At the DFT-PBEsol level, dipotassium hexafluorozirconate (space group P6̄2m, hexagonal) (in the K₂UF₆ lattice) shows a mean distance to the nearest neighbour of 2.269 Å and a mean distance from the Zr site to its 9 nearest neighbours of 2.227 Å.
At the DFT-r2SCAN level, Zr<sub>2</sub>MoC<sub>2</sub> (space group P-6m2, no. 187) (constrained to the Ti<sub>2</sub>MoC<sub>2</sub> lattice) shows a mean distance to the nearest neighbour of 2.121 Å and a mean distance from the Zr site to its first shell of neighbours of 2.217 Å.
At the DFT-r2SCAN level, CaCuO2 (space group P4/mmm) (+3.6% shear strain between [001] and [100]) shows a mean distance to the nearest neighbour of 2.048 Å, a shortest distance from Ca to its first shell of neighbours of 2.441 Å and a longest distance from Ca to its first shell of neighbours of 2.529 Å.
According to DFT-r2SCAN, Ca2Pt2Al (space group Immm) (+1.5% uniaxial strain along [001], other dimensions held) has a mean distance to the nearest neighbour of 2.740 Å, a shortest distance from Al to its first shell of neighbours of 2.517 Å and a longest distance from Al to its first shell of neighbours of 2.517 Å.
According to r²SCAN+rVV10, VNi<sub>2</sub>Se<sub>6</sub> (space group C2/m, no. 12) (constrained to the VNi<sub>2</sub>Te<sub>6</sub> lattice) has a mean distance to the nearest neighbour of 2.456 Å and a mean distance from the Se site to its 3 nearest neighbours of 2.492 Å.
According to DFT-r2SCAN, TaRh<sub>5</sub> (space group Cmmm, no. 65) (+1% equibiaxial strain in (010), other strain components zero) has a mean distance to the nearest neighbour of 2.702 Å, a shortest distance from Rh to its first shell of neighbours of 2.695 Å and a longest distance from Rh to its first shell of neighbours of 2.801 Å.
According to DFT-r2SCAN, Mg<sub>2</sub>Hg<sub>2</sub>ZnTe<sub>5</sub> (space group I-4m2, no. 119) (+2% equibiaxial strain in (001), other strain components zero) has a mean distance to the nearest neighbour of 2.810 Å, a shortest distance from Te to its first shell of neighbours of 2.737 Å and a longest distance from Te to its first shell of neighbours of 2.878 Å.
At the DFT-PBEsol level, Co<sub>2</sub>NiPd<sub>3</sub> (space group P3m1, no. 156) (constrained to the Co<sub>2</sub>NiCu<sub>3</sub> lattice) shows a mean distance to the nearest neighbour of 2.417 Å and a mean distance from the Pd site to its 12 nearest neighbours of 2.519 Å.
At the DFT-r2SCAN level, FePtNi<sub>4</sub> (space group Cmmm, no. 65) (+4.5% equibiaxial strain in (100), other strain components zero) shows a mean distance to the nearest neighbour of 2.563 Å, a shortest distance from Ni to its first shell of neighbours of 2.499 Å and a longest distance from Ni to its first shell of neighbours of 2.704 Å.
According to DFT-r2SCAN, NbAg<sub>2</sub> (space group P6/mmm, no. 191) (shear strain of +1.12% between the [0001] and [1-100] directions) has a mean distance to the nearest neighbour of 2.699 Å, a shortest distance from Ag to its first shell of neighbours of 2.699 Å and a longest distance from Ag to its first shell of neighbours of 3.039 Å.
According to DFT-r2SCAN, Ta<sub>2</sub>PdSi<sub>2</sub> (space group P4/mbm, no. 127) (constrained to the Hf<sub>2</sub>PdSi<sub>2</sub> lattice) has a mean distance to the nearest neighbour of 2.527 Å and a mean distance from the Ta site to its 15 nearest neighbours of 3.031 Å.
According to DFT-r2SCAN, SrCaIrPtSn<sub>4</sub> (space group Amm2, no. 38) (+1% equibiaxial strain in (001), other strain components zero) has a mean distance to the nearest neighbour of 2.857 Å, a shortest distance from Sr to its first shell of neighbours of 3.136 Å and a longest distance from Sr to its first shell of neighbours of 3.641 Å.
At the DFT-r2SCAN level, Nb2GaC MAX phase (space group P63/mmc) (+2.4% uniaxial strain along [11-20], other dimensions held) shows a mean distance to the nearest neighbour of 2.348 Å, a shortest distance from C to its first shell of neighbours of 2.183 Å and a longest distance from C to its first shell of neighbours of 2.206 Å.
At the DFT-PBEsol level, HfPdNi<sub>2</sub>Si<sub>4</sub> (space group Pm, no. 6) (+2.4% strain along [001], no Poisson relaxation) shows a mean distance to the nearest neighbour of 2.367 Å, a shortest distance from Pd to its first shell of neighbours of 2.483 Å and a longest distance from Pd to its first shell of neighbours of 3.149 Å.
According to DFT-r2SCAN, Ag<sub>8</sub>Al (space group I4/mmm, no. 139) (constrained to the Ag<sub>8</sub>Pb lattice) has a mean distance to the nearest neighbour of 2.930 Å and a mean distance from the Al site to its 12 nearest neighbours of 2.939 Å.
At the DFT-r2SCAN level, cubic perovskite potassium nickel trifluoride (+1.5% equibiaxial strain in (001), other strain components zero) shows a mean distance to the nearest neighbour of 2.179 Å, a shortest distance from K to its first shell of neighbours of 2.845 Å and a longest distance from K to its first shell of neighbours of 2.866 Å.
According to DFT-PBEsol, HgCd<sub>2</sub>S<sub>2</sub>Se (space group P3m1, no. 156) (constrained to the HgZn<sub>2</sub>S<sub>2</sub>Se lattice) has a mean distance to the nearest neighbour of 2.411 Å and a mean distance from the Cd site to its 4 nearest neighbours of 2.412 Å.
According to DFT-PBEsol, CaReF<sub>6</sub> (space group R-3, no. 148) (-2.4% strain along [0001], no Poisson relaxation) has a mean distance to the nearest neighbour of 1.988 Å, a shortest distance from F to its first shell of neighbours of 1.952 Å and a longest distance from F to its first shell of neighbours of 1.952 Å.
According to DFT-r2SCAN, Cu<sub>2</sub>MnI<sub>4</sub> (space group Fmm2, no. 42) (constrained to the Cu<sub>2</sub>CoI<sub>4</sub> lattice) has a mean distance to the nearest neighbour of 2.611 Å and a mean distance from the Mn site to its 4 nearest neighbours of 2.692 Å.
According to DFT-PBEsol, Zn<sub>3</sub>CuO (space group Pm-3m, no. 221) (constrained to the Ni<sub>3</sub>CuO lattice) has a mean distance to the nearest neighbour of 2.015 Å and a mean distance from the Zn site to its 2 nearest neighbours of 1.861 Å.
According to DFT-r2SCAN, ZnCu<sub>4</sub>In (space group F-43m, no. 216) (constrained to the MgCu<sub>4</sub>In lattice) has a mean distance to the nearest neighbour of 2.608 Å and a mean distance from the Zn site to its 16 nearest neighbours of 2.929 Å.
At the DFT-PBEsol level, NiMgAs (space group F-43m, no. 216) (constrained to the NiZnAs lattice) shows a mean distance to the nearest neighbour of 2.426 Å and a mean distance from the Mg site to its 4 nearest neighbours of 2.426 Å.
According to DFT-r2SCAN, Cu<sub>5</sub>AgP (space group P4/mmm, no. 123) (shear strain of +6.75% between the [110] and [001] directions) has a mean distance to the nearest neighbour of 2.380 Å, a shortest distance from Cu to its first shell of neighbours of 2.293 Å and a longest distance from Cu to its first shell of neighbours of 3.107 Å.
At the DFT-HSE06 level, Rb<sub>2</sub>K<sub>2</sub>AuBr<sub>2</sub>Cl (space group P2/m, no. 10) (+3.6% equibiaxial strain in (001), other strain components zero) shows a mean distance to the nearest neighbour of 3.448 Å, a shortest distance from K to its first shell of neighbours of 3.430 Å and a longest distance from K to its first shell of neighbours of 3.525 Å.